Simulation summary

Ga2NP (space group P3m1), -1.5% biaxial strain in the (0001) plane | MACE-MPA-0 (machine-learned potential) | energy relative to the unstrained cell: 2.967 meV/atom | mean in-plane stress, positive in tension: -1.979 GPa